At the r2SCAN on HSE06 geometries level, Mn on Ga's site next to a vacancy of N in wurtzite GaN (P63mc) (charge +2, spin 3/2, about Cs symmetry) (remark: may be spin-contaminated) shows a net spin on all the Ga atoms of -0.34 electrons, a net spin on all the Mn atoms of 3.56 electrons and a net spin on all the N atoms of -0.23 electrons. At the r2SCAN on HSE06 geometries level, the (Mg_Ga–H_i) defect complex in zinc-blende gallium phosphide (#216) (-1 charge state, S = 1/2, symmetry close to Cs) (remark: this charge is never the stable one) shows a net spin on all the Ga atoms of 0.36 electrons, a net spin on all the H atoms of 0.21 electrons, a net spin on all the Mg atoms of 0.03 electrons and a net spin on all the P atoms of 0.40 electrons. At the HSE level, the (Zn_Ga–Li_i) defect complex in beta-gallium oxide (#12) (charge +2, spin 1, on the Ga site with 4 O at a mean 1.84 Å, about Cs symmetry) shows a net spin on all the Ga atoms of -0.04 electrons, a net spin on all the Li atoms of 0.01 electrons, a net spin on all the O atoms of 2.04 electrons and a net spin on all the Zn atoms of 0.00 electrons.